First-principles data

B1 sodium fluoride / r2SCAN+D4 / formation energy -2.97 eV/atom [expt.: formation enthalpy = -136.6 kcal/mol (298 K)]